Computed values

| Compound | Symmetry | Functional | Atomic volume [Å^3/atom] |
|---|---|---|---|
| Sr3NiGa3 | C2/m | DFT-r2SCAN | 26.7 |
| tetragonal HfAg3Zn12 | P4/mmm | DFT-r2SCAN | 15.1 |
| monoclinic CsNaZnTe2 | C2/c | r2SCAN+rVV10 | 35.9 |
| Fr2AmB2O7 | C2/c | DFT-r2SCAN | 17.9 |